DFT results

| formula | method | remark | substitutional W energy relative to the most stable W site there [eV] | relative energy of the substitutional W–vacancy pair on Ir sites, referenced to the most stable W state there [eV] |
|---|---|---|---|---|
| W diffusion along the Σ11 (113)[1-10] symmetric tilt grain boundary in fcc Ir | RPBE | the same calculation in r2SCAN missed its lab check | 0.00 | 1.37 |